First-principles data

r2SCAN meta-GGA run on Ti2CoSi2 in #12 finished: volumetric mass density = 5.08 g/cm³, E_hull (compound itself excluded from the hull) = 23 meV per atom, cohesive energy of the solid = 5.44 eV per atom, DOS at the Fermi level = 0.47 per eV per atom